Calculated properties

When tetragonal In2GaAl3P6 (space group #115) (-3% biaxial strain in the (110) plane) is calculated with optB88-vdW (remark: doubtful), the electron band mass is 0.30 m₀.